Computed values

The (100) surface of Cs2RhF4Cl2 in I4/mmm (3.5 Å film) was studied in HSE, where its ionization potential equals 7.31 eV.

CdSiN2 (0 1 0) in #33 (16.7 Å film) was studied in r²SCAN, where its ionization potential equals 5.74 eV.

Within HSE, Rb2NiAs2 (1 0 0) in #63 (6.8 Å film) is found to have an ionization potential of 2.32 eV.

LuBiO4 (0 1 0) in #15 (16.4 Å film) was studied in r²SCAN, where its ionization potential equals 7.42 eV.

A neutral Te vacancy in a sheet of In2TeS (36-atom cell) was studied in GGA-PBEsol (remark: doubtful), where its ionization potential equals 5.81 eV.

Mg2C (1 1 0) in #225 (11.5 Å film) was studied in PBEsol+D3(BJ), where its ionization potential equals 4.02 eV.

A (010) thin film of ordered Mg0.5Hg0.5S (about 9 Å thick (on the ordered crystal's own axes), with Zn for the outermost Hg) was studied in PBEsol+U, where its ionization potential equals 6.08 eV.

A (010) thin film of KCNS (about 13 Å thick) was studied in HSE06@PBE, where its ionization potential equals 6.64 eV.

A (100) thin film of Rb2NiSb2 (about 7 Å thick (on the ordered crystal's own axes), with As for the outermost Sb) was studied in r²SCAN, where its ionization potential equals 1.81 eV.

The (100) surface of Mg2CdZnO4 in I-42m (11.8 Å film) was studied in optB86b-vdW, where its ionization potential equals 6.24 eV.

A free-standing 2D crystal of ScPS4 was studied in HSEsol, where its ionization potential equals 7.21 eV.

The (010) surface of InGaS2 in C2/c (11.9 Å film) was studied in GGA-PBEsol, where its ionization potential equals 5.60 eV.

Within MS-B86bl, a free-standing 2D crystal of ordered InSe0.5S0.5 in #186 (2 layers) is found to have an ionization potential of 5.75 eV.

ordered Mg0.5Cd0.5S (0 1 0) in #26 (21.1 Å film) was studied in r2SCAN+D3(BJ)-ATM, where its ionization potential equals 6.64 eV.

Within rVV10, Ba2Cu2O3 (1 0 0) in #12 (6.5 Å film) is found to have an ionization potential of 3.48 eV.

Within r²SCAN, SrAg5Se4 (1 0 0) in #71 (8.4 Å film) is found to have an ionization potential of 4.61 eV.

Within HSE, ordered Cd0.5Hg0.5S (11-20) in #156 (6.2 Å film) is found to have an ionization potential of 6.47 eV.

Within HISS, a free-standing 2D crystal of ZrSn2S2Se4 in #12 (1 layer) is found to have an ionization potential of 6.81 eV.

Within rVV10, a sheet of MoTe2 in P-6m2 (2 layers) is found to have an ionization potential of 4.94 eV. Measurements on MoTe2 (P63/mmc) find an ionisation energy of 4.9 eV ((0001) face, photoemission).

Within HSE12s, Cu2HgGeSSe3 (0 1 0) in #8 (16.1 Å film) is found to have an ionization potential of 6.16 eV.

BaTiH4 (11-20) in #166 (5.2 Å film) was studied in HSE, where its ionization potential equals 1.56 eV.

Within vdW-DF-cx, Y2Sc3GaN6 (1 0 0) in #12 (20.6 Å film) is found to have an ionization potential of 2.82 eV.

Cd2Zn3S2Se3 (11-20) in #160 (8.0 Å film) was studied in GGA-PBEsol, where its ionization potential equals 5.81 eV.

Within HISS, a sheet of MgI2 in R-3m (3 layers) is found to have an ionization potential of 7.41 eV.